Computed values

We ran PBEsol on rescaled r2SCAN geometries on decohesion between adjacent (10-10) planes in tantalum(III) nitride [P-62m, hexagonal] (ε-phase structure, with a stepped cut in a cell of 2.91 × 10.40 Å) (remark: not checked against measurements; may be of another magnetic state; may depend on the slab's thickness) and found that its work of cleavage into two relaxed surfaces with the energetically most favourable structure found at the r2SCAN level is 6.56 J/m^2.
We ran RPBE on rescaled r2SCAN geometries on cleavage through a sheet of P on Rh sites in the (111) plane of Rh [Fm-3m] (4.0 P per nm² or 1 per 4 primitive cells of the plane, neutral cell, cut between atomic planes 2.19 Å apart) (remark: not checked against measurements) and found that its relaxed cleavage energy (sum over both faces) is 2.90 J/m^2.
When cleavage along a (0001) plane doped with Nb at Ru sites in elemental ruthenium [P63/mmc, hexagonal] (Γ_Nb = 3.95 nm⁻² (1 per 4 primitive 2D cells), cell charge q = 0, cleaved between atomic planes spaced by 2.13 Å) is calculated with RPBE on rescaled r2SCAN geometries (remark: not checked against measurements), the relaxed cleavage energy (sum over both faces) is 4.79 J/m^2.
We ran DFT (r2SCAN) on decohesion between adjacent (211) planes in magnesium monoxide [Fm-3m, cubic] (cleavage across an interplanar gap of 0.86 Å, exposing Mg and O atoms on each side) (remark: not checked against measurements; the clean faces are a reconstruction, which may need heat to form) and found that its relaxed W_sep (1×1 cell, total for the two surfaces) is 6.28 J/m^2.
We ran PBEsol on rescaled r2SCAN geometries on cleavage through a sheet of S on Cu sites in the (111) plane of Cu [Fm-3m] (6.03 S per nm² or 1 per 3 primitive cells of the plane, neutral cell, cut between atomic planes 2.06 Å apart) (remark: not checked against measurements) and found that its relaxed cleavage energy (sum over both faces) is 1.991 J/m^2.
We ran PBEsol on rescaled r2SCAN geometries on cleavage along a (100) plane doped with Ta at Mo sites in molybdenum [Im-3m, cubic] (Γ_Ta = 2.52 nm⁻² (1 per 4 primitive 2D cells), cell charge q = 0, cleaved between atomic planes spaced by 1.58 Å) (remark: not checked against measurements; may be of another magnetic state) and found that its relaxed cleavage energy (sum over both faces) is 7.16 J/m^2.
When cleavage on the (101) plane of NbAl3 [I4/mmm] (D022 structure, cut between atomic planes 0.87 Å apart, with Al outermost on both sides) is calculated with RPBE on rescaled r2SCAN geometries (remark: not checked against measurements; may be of another magnetic state), the relaxed W_sep (1×1 cell, total for the two surfaces) is 3.99 J/m^2, the unrelaxed cleavage energy (total for both faces) is 4.10 J/m^2 and the critical stress σ_c for rigid cleavage, estimated at the r²SCAN peak-stress opening is 24.6 GPa.